Computed values

## HCl attack on a HfF3-OHf(OH)3 cluster representing HfO2 with Hf–O bond rupture in aqueous medium, 3 additional explicit water molecules, 1 M preassociated etchant, incoming ligand binds to the metal first
PBE0-D3(BJ)/SMD//B3LYP-D4 results
remark: this method missed its lab check; includes the metal's uptake of water; the metal may hold too few waters; forms with a further bridge, which can be much lower, were left out
complexation free energy at 25 °C (reactant complex minus separated reactants): -107.8 kJ/mol
Gibbs free energy of the first transition state (Hf-Cl bond formation) relative to the separated reactants at 25 °C: -70.5 kJ/mol
relative Gibbs energy ΔG of the intermediate (bond uncleaved, incoming non-water group bound to the metal, 25 °C, separated reactants as zero): -124.1 kJ/mol
Gibbs energy of the Hf–O cleavage transition state (TS2) at 25 °C measured from the reactants at infinite separation: -65.7 kJ/mol
Gibbs energy ΔG of the post-reactive complex relative to the reactants at infinite separation (25 °C): -90.1 kJ/mol

## O vacancy in amorphous In–Ga–O with a cation ratio In:Ga of 1:2, 4-site average, 2 In + 2 Ga around O
HSE results
remark: a learned potential made the glass; not checked against measurements; the RPA puts such levels lower in energy; some of its traps are shallow in r2SCAN, and may ionise in a larger cell
(2+/0) transition level below the conduction band: -0.35 eV
thermodynamic transition level ε(+2/0) measured downwards from the CBM, after any downhill hop in each charge state: -0.29 eV

## the reaction CH2CCHCCH2* → CH2CCCCH2* + H* on Sc/Si-terminated ScSi(010) (axes c < a < b)
r2SCAN+rVV10//rev-vdW-DF2 results
remark: not checked against measurements
reaction energy at infinite separation of the adsorbed species: 0.10 eV

## surface reaction CH3CH2OH(ad) → CH2CH2OH(ad) + H(ad) on ethylbenzene-modified Mo(110) (1.7 molecules nm⁻²), 1.75 nm² cell, PhEt: ethylbenzene
r2SCAN+rVV10//rev-vdW-DF2 results
remark: not checked against measurements; the search may have missed a lower arrangement of the layer
reaction energy at infinite separation of the adsorbed species: -0.60 eV

## single Cs atom on unsupported 1H-phase MoSe2 monolayer with a Mo vacancy and three of the Se atoms bonded to it also missing, cut from the upper face
RPBE on r2SCAN+rVV10 geometries results
remark: the same calculation in r2SCAN+rVV10 missed its lab check
E_ads at the most favorable site, referenced to the isolated atom, positive for binding: 2.20 eV
ETS − E_free atom for penetration through the sheet: 2.03 eV
most favorable site energy, adatom on the perfect sheet as reference: -1.19 eV
transition-state energy of through-layer migration, adatom on the pristine layer as reference: 3.03 eV

## β-Si3N4(10-10) with 4.5 NH2/nm² and 4.5 NH/nm², band of the rock of NH2 bonded to Si (the lower in wavenumber of 2 such; 2 modes per cell) at the reacting site after the step N-H* + HfCl4 → N-HfCl3* + HCl, cell area 1.3 nm²
GGA-PBEsol results
remark: not checked against measurements; the product may have lower forms; less sure, as it couples to atoms that were held
per-cell infrared absorption intensity for light polarized normal to the surface: 0.0 km/mol

## Ru(0001) with a (2×2) O adlayer at quarter-monolayer coverage in hcp hollows, band of the symmetric C-H stretch of CH3 bonded to C (one mode per cell) at the reacting site after the step ZnEt2 → ZnEt* + Et*, cell area 1.0 nm²
rev-vdW-DF2 results
remark: such values missed their lab check in r2SCAN+rVV10; the product may have lower forms
harmonic vibrational wavenumber ν̃: 2910 cm-1

## α-aluminum oxide, (Zr(Al)–Ge(Al)) defect complex, lowest-energy configuration for each charge state
HSE results
remark: not checked against measurements
lowest principal elastic dipole moment at charge -2 and EF = Ev (positive sign: defect expands the lattice): 17.3 eV
elastic dipole tensor, middle principal component, q = -2, EF at VBM, positive if the defect expands the lattice: 62.3 eV
P_max(q = -2, EF = E_VBM), largest eigenvalue of the elastic dipole tensor (positive = expansion): 62.3 eV